Ti2Au3 (P4/nmm) by MACE-MPA-0 (machine-learned potential) → formation energy -0.41 eV/atom
RbZnP (P-6m2), tellurium at the phosphorus position, site fraction 1/12 by HLE16 → theoretical widest gap near the Fermi level 1.818 eV, theoretical gap between filled and empty levels 0.000 eV